DFT results

Crystal & Space group & System & Theory & Result & measured \\
\hline
CsGaSn2Te6 & P1 & - & r2SCAN+rVV10 & calculated density 5.27 g cm⁻³; energy of cohesion 3.05 eV/atom & - \\
TiCuAl & Cmcm & no spin & PBE & calculated density 5.23 g cm⁻³; energy of cohesion 4.39 eV/atom; DOS(EF) 1.47 per eV per atom & - \\
Si & P6222 & - & r2SCAN & calculated density 2.59 g cm⁻³; decomposition energy (negative if stable) 247 meV atom⁻¹; energy of cohesion 4.42 eV/atom & Si (Fd-3m): cohesive energy 456 kJ/mol (heat of atomization); Si (amorphous): density 2.3 g/cm³ (298 K) \\
PrB3 & P2/m & no spin & PBE & calculated density 5.48 g cm⁻³; DOS(EF) 0.33 per eV per atom & - \\